DFT results

formula, system, theory, remark, result
gas-phase dissociative electron attachment e⁻ + PdCpH → PdH + Cp⁻, -, r²SCAN-D4//ωB97X-D3(BJ), not checked against measurements, thermochemical threshold E_th(0 K) 0.43 eV
"strontium and tantalum co-doped tetragonal-phase ZrO2 (P42/nmc), at 6.25% and 12.5% of cation sites, respectively", "fully relaxed, single Zr26Ta4Sr2O64 SQS", r²SCAN+rVV10, "this method missed its lab check; the tetragonal cell is distorted, and is tetragonal only on average; the atoms moved further after the cell was relaxed, which leaves some stress", "ε_r^S (static, mean) 38.3; minimum principal value of the static relative permittivity tensor at fixed strain 19.3; second-largest principal static permittivity at constant strain 46.0; ε_max^S (static, largest principal value) 49.5"